Computed values

trigonal Al2ScN3 in P3m1, no. 156, +2% biaxial strain in the (0001) plane by AM05 => cell volume per atom 12.1 Å³/atom
B2 RuSc in Pm-3m, no. 221, -3% uniaxial strain along [110] by SevenNet-l3i5 (machine-learned potential) (remark: without LO-TO splitting) => highest optical phonon frequency at Γ 199 cm⁻¹
trigonal WSSe in P-3m1, no. 164, -1.5% biaxial strain in the (0001) plane by PET-OMat-S+D3(BJ) (machine-learned potential) => strain energy 6.696 meV atom⁻¹, ⟨σ∥⟩ (tension positive) -3.899 GPa
La2YLuO6 in Pm, -3.6% uniaxial strain along [010], other dimensions held by DFT-PBE => axial stress under uniaxial loading (tensile positive) -7.703 GPa
tetragonal ordered Ge0.2Sn0.8S in I4/mmm, no. 139 by SevenNet-l3i5 (machine-learned potential) (remark: without LO-TO splitting) => highest optical phonon frequency at Γ 218 cm⁻¹
Ni2SiO5 in Cmc21 by PBE+U => magnetic moment per atom 0.25 μB per atom
hexagonal ZnSiN2 (zinc silicon nitride) in P-6m2, no. 187 by r2SCAN+D3(BJ) => D(E) averaged from about 0.2 eV below to about 0.2 eV above EF 0.256 states/eV per atom, average electron speed at the Fermi level 5.111 10⁵ m/s
In2GaSb3 in Imm2, -4.5% uniaxial strain along [010], other dimensions held by DFT-r2SCAN => mean nearest-neighbour (NN) spacing 2.676 Å, shortest In–X distance (X in the first shell) 2.781 Å, maximum first-shell In–neighbour separation r_max 2.793 Å